Calculated properties

At the r²SCAN+rVV10 level, La5Sb4As (I4/mmm) shows a theoretical band gap Eg of 0.00 eV.
According to HSE06, LiAuF4 (C2/c) has a theoretical band gap Eg of 4.34 eV.
At the HSE06 level, AgRhSe2 (R-3m) shows a theoretical band gap Eg of 0.88 eV.
According to r2SCAN, Mn7Pd9 (I4/mmm) has a theoretical band gap Eg of 0.00 eV.
At the r2SCAN level, V4SnC2Sb (P-6m2) shows a theoretical band gap Eg of 0.00 eV.
According to HSE06, AgPdF3 (P21/m) has a theoretical band gap Eg of 2.22 eV.
At the HSE06 level, Rb3HoY2Te6 (C2/m) (remark: 4f levels left out) shows a theoretical band gap Eg of 1.99 eV.
At the HSE06 level, half-Heusler ScAuSn shows a theoretical band gap Eg of 0.31 eV.
According to HSE06, SrNiReO6 (C2) has a theoretical band gap Eg of 2.62 eV.
According to r2SCAN, SrPd2As (Pnma) has a theoretical band gap Eg of 0.00 eV.
At the r²SCAN+rVV10 level, Cs4V2S7 (C2/m) shows a theoretical band gap Eg of 1.41 eV.
At the HSE06 level, NbMoSe5 (P21/m) shows a theoretical band gap Eg of 0.00 eV.
At the HSE06 level, Tl5PuTe4 (C2/m) shows a theoretical band gap Eg of 0.63 eV.
According to HSE06, FeAlO2Cl2 (Pmm2) has a theoretical band gap Eg of 2.94 eV.
At the HSE06 level, Gd2PoS2 (P-3m1) shows a theoretical band gap Eg of 2.17 eV.
At the HSE06 level, CrP3O9 (P2_1/c) shows a theoretical band gap Eg of 5.34 eV.
According to HSE06, NbICl3 (Immm) has a theoretical band gap Eg of 1.99 eV.
According to HSE06, K2LiInP2 (Ibam) has a theoretical band gap Eg of 2.07 eV.
According to r²SCAN+U, BaYCo4O7 (Cc) has a theoretical band gap Eg of 0.83 eV.
At the r2SCAN level, Li2EuSiS4 (I-42m) shows a theoretical band gap Eg of 0.79 eV.
According to HSE06, tetragonal KBH4 has a theoretical band gap Eg of 7.40 eV.
At the HSE06 level, CsMn2SnCl8 (P-3) shows a theoretical band gap Eg of 0.93 eV.
According to HSE06, Ce2PdS4 (Fdd2) has a theoretical band gap Eg of 0.32 eV.
At the HSE06 level, K3Ag2Br7 (I4/mmm) shows a theoretical band gap Eg of 0.00 eV.
At the HSE06 level, C18H13FO2 (P2_1) shows a theoretical band gap Eg of 2.84 eV.
According to HSE06, Na2Ni(SeO4)2 (P-1) has a theoretical band gap Eg of 4.81 eV.
According to HSE06, CaGaF5 (C2/c) has a theoretical band gap Eg of 8.46 eV.
At the r2SCAN level, Cr2Ru5SiB2 (P4/mbm) shows a theoretical band gap Eg of 0.00 eV.
According to HSE06, SrSbS3 (C2/m) has a theoretical band gap Eg of 0.93 eV.
According to r²SCAN+rVV10, BaPdNpTe3 (P2_1/m) has a theoretical band gap Eg of 0.00 eV.
At the HSE06 level, PbCu2(SeO3)3 (P-1) shows a theoretical band gap Eg of 3.36 eV.
At the HSE06 level, NpHIBr (R3m) shows a theoretical band gap Eg of 3.28 eV.